* (110)-oriented Ca$_{2}$PtAu surface in P4/mmm, no. 123, 12.4 Å thick film: HSE03 (remark: doubtful) electron work function 2.91 eV
* (110)-oriented Zr$_{2}$Co$_{3}$Si$_{4}$ surface in Cmce, no. 64, 7.2 Å thick film: HSE12 electron work function 4.39 eV
* (001)-oriented RuCoAl surface in Cmcm, no. 63, 10.6 Å thick film: LDA electron work function 5.03 eV
* (110)-oriented ZrCoNiSn surface in F$\bar{4}$3m, no. 216, 11.0 Å thick film: GGA-PBEsol electron work function 4.02 eV
* (101)-oriented Zr$_{4}$Cu$_{3}$ surface in I4/mmm, no. 139, 12.7 Å thick film: LDA electron work function 3.58 eV
* (11$\bar{2}$0)-oriented Ru$_{2}$Co$_{3}$Ni surface in P3m1, no. 156, 3.9 Å thick film: HSE06 (remark: doubtful) electron work function 4.20 eV
* (010)-oriented LaBi$_{2}$Sb$_{2}$ surface in Cmcm, no. 63, 13.7 Å thick film: GGA-PBEsol electron work function 4.09 eV
* SrLaZn2Si2 in P-3m1, (11-20) surface, 10.5 Å film: r²SCAN electron work function 3.41 eV
* (110)-oriented TaIrSi surface in Pnma, no. 62, 4.9 Å thick film: v2-sregTM electron work function 4.64 eV
* Ta2Nb2CN in P3m1, (11-20) surface, 6.2 Å film: GGA-PBEsol electron work function 3.58 eV
* SrNiSi in P213, (001) surface, 9.4 Å film: HSEsol electron work function 3.15 eV
* (100)-oriented C49 zirconium disilicide surface, 9.2 Å thick film: optB86b-vdW electron work function 4.57 eV [experiment: ZrSi2 (Cmcm): work function = 3.95 eV]